Task: estimate the LAK on r²SCAN geometries result for 4H-SiC (P63mc) with S on 1.56% of the C sites (7.6×10²⁰ cm⁻³) (periodic array of neutral dopants, site beside 4 Si (hexagonal), at the undoped r2SCAN lattice, site symmetry m, no spin-orbit coupling) (remark: not checked against measurements; another form is close in energy, and other methods may prefer it; other states lie between the host-like edges).
Answer: theoretical gap between occupied and unoccupied bands of the doped supercell at the sampled k-points 0.601 eV